First-principles data

| crystal | space group | method | lowest optical-branch frequency at the BZ center (negative for an imaginary mode) [cm^-1] |
|---|---|---|---|
| CoCu3Al5 | I-4m2, no. 119 | PET-OMat-S (machine-learned potential) | 72.04 |
| MnPt5 | Cmmm, no. 65 | PBEsol | 98.58 |
| ReSeTe | F-43m | MACE-MPA-0 (machine-learned potential) | 61.48 |
| Cs4RhO4 | C2/m | SevenNet-l3i5 (machine-learned potential) | 47.96 |
| Sc3AsSe2 | C2/m, no. 12 | PET-MAD-S 1.6 (machine-learned potential) | 92.67 |
| LaAuIn | Pnma, no. 62 | PBEsol | 44.77 |
| PtCu6 | R-3 | PET-OMAD-S (machine-learned potential) | 114.2 |
| PtNiAl2 | Fm-3m, no. 225 | EAM (force field) | 128.0 |
| Ba3WO6 | C2/m | PET-MAD-S 1.6 (machine-learned potential) | 65.37 |
| Cs4TlCl5 | I4, no. 79 | MACE-MPA-0 (machine-learned potential) | 31.77 |
| MoCo3Ni4 | I4/mmm, no. 139 | EAM (force field) | 136.6 |
| Sr2GeNAs | P2_1/m, no. 11 | PBEsol | 67.85 |
| FeIr3Ga2 | P4/mmm, no. 123 | PET-OMat-S (machine-learned potential) | 66.92 |
| Au7Ag6 | R-3m | PET-OMat-S (machine-learned potential) | 10.02 |
| LaRu2GeN | Cmcm, no. 63 | PET-MAD-S 1.6 (machine-learned potential) | 95.83 |
| chalcopyrite CdSiSb2 | - | PET-OMat-S+D3(BJ) (machine-learned potential) | 14.93 |